First-principles data

Within G0W0@ωB97X-D3(BJ)//ωB97X-D3(BJ), gaseous CClI3 (name: chlorotriiodomethane) (remark: not checked against measurements) is found to have a vertical ionization energy from occupied level 9 (counted from the HOMO, degenerate levels as one) of 21.8 eV, a vertical ionization energy from occupied level 10 (counted from the HOMO, degenerate levels as one) of 23.6 eV and a vertical ionization energy from occupied level 11 (counted from the HOMO, degenerate levels as one) of 27.3 eV. Within G0W0@ωB97X-D3(BJ)//ωB97X-D3(BJ), gaseous CH2I2 (name: diiodomethane) (remark: not checked against measurements) is found to have a vertical ionization energy from occupied level 9 (counted from the HOMO, degenerate levels as one) of 21.6 eV and a vertical ionization energy from occupied level 10 (counted from the HOMO, degenerate levels as one) of 24.5 eV.